When a Ga atom (bonded to 4 O; 3.79 Å from the defect) at an O vacancy (charge 0; the missing O was bonded to 3 Ga; nearest metals Ga at 1.4 Å, Ga at 1.7 Å, Ga at 2.4 Å, Zn at 3.4 Å and Zn at 3.7 Å) in amorphous Ga-Zn oxide (Ga:Zn = 1:2) is calculated with LAK on r2SCAN geometries (remark: such values missed their lab check; a learned potential made the glass; includes a lasting rearrangement of the glass), the quadrupole coupling C_Q of ⁷¹Ga is 25.0 MHz.
When a Ga atom (bonded to 4 O at 1.82 to 1.89 Å) in amorphous 2:3:1 indium-gallium-zinc oxide (defect-free, quenched sample 3) is calculated with LAK on r2SCAN geometries (remark: such values missed their lab check; a learned potential made the glass), the quadrupole coupling C_Q of ⁷¹Ga is 16.5 MHz.
When a Ga atom (bonded to 5 O; 3.24 Å from the defect) at interstitial H (charge -1; as H on metal; nearest metals Ga at 1.7 Å, Ga at 1.8 Å, Ga at 2.7 Å, Ga at 3.2 Å and Ga at 3.2 Å) in amorphous In-Ga-O with In:Ga = 1:5 is calculated with DFT-r2SCAN (remark: such values missed their lab check; a learned potential made the glass; usually not the lowest form at this charge), the quadrupole coupling C_Q of ⁷¹Ga is 18.2 MHz and the field-gradient asymmetry η is 0.20.
We ran DFT-r2SCAN on a Ga atom (bonded to 5 O; 3.17 Å from the defect) at interstitial H (charge +1; as a hydroxyl; nearest metals Ga at 2.4 Å, Ga at 2.5 Å, Zn at 2.9 Å, In at 3.1 Å and Ga at 3.2 Å) in amorphous In-Ga-Zn oxide (In:Ga:Zn = 1:2:1) (remark: such values missed their lab check; a learned potential made the glass) and found that its quadrupole coupling C_Q of ⁷¹Ga is -21.4 MHz and its field-gradient asymmetry η is 0.28.